| Crystal | Functional | Remark | Result |
|---|---|---|---|
| melt-quenched amorphous Al₂₄Hf₁₈.₁O₂₈.₉N₂₈.₉ | r2SCAN with HSE06's shift | a learned potential made the glass | calculated Tauc gap 3.753 eV; n (λ = 633 nm) 2.185 |
| amorphous Al83Ti17 oxide | r2SCAN with HSE06's shift | a learned potential made the glass | calculated Tauc gap 4.389 eV; n (λ = 633 nm) 1.815 |
| amorphous Sn62In38 oxide | r2SCAN with HSE06's shift | a learned potential made the glass | calculated Tauc gap 2.096 eV; n (λ = 633 nm) 2.112 |
| amorphous Si86Al14 oxynitride with 84% N | r2SCAN with HSE06's shift | a learned potential made the glass | calculated Tauc gap 4.679 eV; n (λ = 633 nm) 1.979 |
| melt-quenched amorphous S-As (18 at.% As, balance S) | r2SCAN with HSE06's shift | a learned potential made the glass; this method failed a lab check: Tauc gap, between like materials | calculated Tauc gap 2.277 eV |
| melt-quenched amorphous (Hf₀.₇₅Zr₀.₁₇Si₀.₀₈)O₂ | r2SCAN with HSE06's shift | a learned potential made the glass | calculated Tauc gap 5.414 eV; n (λ = 633 nm) 2.079 |
| melt-quenched amorphous bismuth tantalum hafnium zinc oxide (Bi₀.₅₇Ta₀.₂₁Hf₀.₁₃Zn₀.₀₉O₁.₇₃) | r2SCAN with HSE06's shift | a learned potential made the glass | calculated Tauc gap 3.423 eV; n (λ = 633 nm) 2.333 |
| melt-quenched amorphous Se-Ge-As-Si (22 at.% Ge, 11 at.% As and 7 at.% Si, balance Se) | r2SCAN with HSE06's shift | a learned potential made the glass; this method failed a lab check: Tauc gap, between like materials | calculated Tauc gap 1.600 eV |
| melt-quenched amorphous silicon magnesium aluminum oxide (Si₀.₅₉Mg₀.₃₆Al₀.₀₅O₁.₆₁₅) | r2SCAN with HSE06's shift | a learned potential made the glass | calculated Tauc gap 6.022 eV; n (λ = 633 nm) 1.563 |
| melt-quenched amorphous Te-Ge-Sb (21 at.% Ge and 5 at.% Sb, balance Te) | r2SCAN with HSE06's shift | a learned potential made the glass; this method failed a lab check: Tauc gap, between like materials | calculated Tauc gap 0.607 eV |
| melt-quenched amorphous S-Ge-Te (32 at.% Ge and 29 at.% Te, balance S) | r2SCAN with HSE06's shift | a learned potential made the glass; this method failed a lab check: Tauc gap, between like materials | calculated Tauc gap 1.116 eV |
| melt-quenched amorphous Si₂₉.₉Al₁₀O₃₀.₆N₂₉.₄ | r2SCAN with HSE06's shift | a learned potential made the glass | calculated Tauc gap 5.207 eV; n (λ = 633 nm) 1.793 |